| Compound | System | Method | Remark | Result |
|---|---|---|---|---|
| amorphous InGaZnO$_4$ (a-InGaZnO$_4$) | Ga atom (bonded to 4 O; 3.74 Å from the defect) at an O vacancy (charge 0; the missing O was bonded to 1 Ga and 3 Zn; nearest metals Ga at 1.5 Å, Zn at 1.5 Å, Zn at 2.6 Å, Zn at 2.7 Å and Ga at 3.6 Å) | LAK on r²SCAN geometries | such values missed their lab check; a learned potential made the glass | C_Q(⁷¹Ga) 15.2 MHz |
| amorphous In-Ga-Zn oxide (In:Ga:Zn = 1:2:1) | Ga atom (bonded to 4 O; 3.14 Å from the defect) at interstitial H (charge +1; as a hydroxyl; nearest metals Zn at 2.4 Å, Zn at 2.5 Å, Zn at 2.7 Å, Ga at 3.1 Å and Ga at 3.1 Å) | r²SCAN | such values missed their lab check; a learned potential made the glass | C_Q(⁷¹Ga) 35.1 MHz; electric field gradient asymmetry parameter 0.28 |
| amorphous multicomponent oxide with In, Ga and Zn cations in a mole ratio of 2:2:1 | Ga atom (bonded to 4 O; 3.47 Å from the defect) at interstitial H (charge -1; as a hydroxyl; nearest metals Zn at 2.4 Å, In at 2.7 Å, In at 2.8 Å, Ga at 2.9 Å and In at 3.1 Å) | HSE06 on r²SCAN geometries | such values missed their lab check; a learned potential made the glass; metals trap two of the electrons, and in HSE06 such forms are almost never as stable as charge +1 | C_Q(⁷¹Ga) -14.1 MHz |
| amorphous In-Ga oxide (In:Ga = 1:1) | Ga atom (bonded to 5 O at 1.85 to 2.09 Å), defect-free, quenched sample 3 | r²SCAN | such values missed their lab check; a learned potential made the glass | C_Q(⁷¹Ga) -19.5 MHz; electric field gradient asymmetry parameter 0.77 |
| amorphous In-Ga-Zn oxide (In:Ga:Zn = 1:3:2) | Ga atom (bonded to 4 O; 3.85 Å from the defect) at an O vacancy holding one H (charge +1; as H on metal; the missing O was bonded to 1 In and 2 Ga; nearest metals Ga at 1.8 Å, In at 2.1 Å, Ga at 2.8 Å, Ga at 3.2 Å and Ga at 3.2 Å) | HSE06 on r²SCAN geometries | such values missed their lab check; a learned potential made the glass | C_Q(⁷¹Ga) 19.1 MHz |
| amorphous Ga$_2$O$_3$ (a-Ga$_2$O$_3$) | Ga atom (bonded to 5 O at 1.90 to 2.01 Å) (the lower in coupling of 2 such), no defects, quench #4 | HSE06 on r²SCAN geometries | such values missed their lab check; a learned potential made the glass | C_Q(⁷¹Ga) 10.9 MHz |
| amorphous multicomponent oxide with In, Ga and Zn cations in a mole ratio of 4:2:3 | Ga atom (bonded to 5 O; to 4 O without the defect; 3.45 Å from the defect) at an O vacancy holding one H (charge +1; as H on metal; the missing O was bonded to 2 In and 1 Zn; nearest metals In at 2.0 Å, Zn at 2.1 Å, In at 2.1 Å, Ga at 3.5 Å and In at 3.5 Å) | LAK on r²SCAN geometries | such values missed their lab check; a learned potential made the glass; the sign means little, as η is near 1 | C_Q(⁷¹Ga) 17.6 MHz |
| amorphous gallium zinc oxide with an atomic Ga:Zn ratio of 5:1 | Ga atom (bonded to 5 O; 3.29 Å from the defect) at an O vacancy holding one H (charge +1; as H on metal; the missing O was bonded to 2 Ga and 2 Zn; nearest metals Ga at 1.9 Å, Zn at 2.0 Å, Zn at 2.3 Å, Ga at 2.4 Å and Ga at 3.2 Å) | r²SCAN | such values missed their lab check; a learned potential made the glass | C_Q(⁷¹Ga) -19.3 MHz; electric field gradient asymmetry parameter 0.35 |
| amorphous In-Ga-Zn oxide (In:Ga:Zn = 1:4:1) | Ga atom (bonded to 4 O; to 5 O without the defect; 2.37 Å from the defect) at an O vacancy holding two H (charge +2; as one H on metal and a hydroxyl; the missing O was bonded to 3 Ga; nearest metals Ga at 1.8 Å, Ga at 2.4 Å, Ga at 2.8 Å, Ga at 2.9 Å and Ga at 3.1 Å) | HSE06 on r²SCAN geometries | such values missed their lab check; a learned potential made the glass | C_Q(⁷¹Ga) -23.0 MHz |
| amorphous multicomponent oxide with In, Ga and Zn cations in a mole ratio of 3:1:2 | Ga atom (bonded to 4 O; to 5 O without the defect; 2.15 Å from the defect) at an O vacancy (charge +2; the missing O was bonded to 1 In, 2 Ga and 1 Zn; nearest metals Zn at 2.0 Å, In at 2.1 Å, Ga at 2.2 Å, Ga at 2.3 Å and In at 3.7 Å) | LAK on r²SCAN geometries | such values missed their lab check; a learned potential made the glass; includes a lasting rearrangement of the glass | C_Q(⁷¹Ga) -12.7 MHz |
| amorphous In-Ga-Zn oxide (In:Ga:Zn = 2:1:1) | Ga atom (bonded to 4 O; 2.91 Å from the defect) at interstitial H (charge +1; as a hydroxyl; nearest metals Ga at 2.4 Å, In at 2.7 Å, In at 2.8 Å, Ga at 2.9 Å and Zn at 3.0 Å) | r²SCAN | such values missed their lab check; a learned potential made the glass | C_Q(⁷¹Ga) 14.2 MHz; electric field gradient asymmetry parameter 0.72 |
| amorphous indium gallium oxide with an atomic In:Ga ratio of 1:2 | Ga atom (bonded to 4 O; 3.72 Å from the defect) at an O vacancy (charge 0; the missing O was bonded to 1 In and 2 Ga; nearest metals Ga at 1.4 Å, Ga at 2.0 Å, In at 2.1 Å, Ga at 3.4 Å and Ga at 3.4 Å) | r²SCAN | such values missed their lab check; a learned potential made the glass; the sign means little, as η is near 1 | C_Q(⁷¹Ga) 14.7 MHz; electric field gradient asymmetry parameter 0.93 |
| amorphous multicomponent oxide with In, Ga and Zn cations in a mole ratio of 3:2:1 | Ga atom (bonded to 4 O at 1.81 to 1.99 Å), no defects, quench #2 | HSE06 on r²SCAN geometries | such values missed their lab check; a learned potential made the glass | C_Q(⁷¹Ga) 29.3 MHz |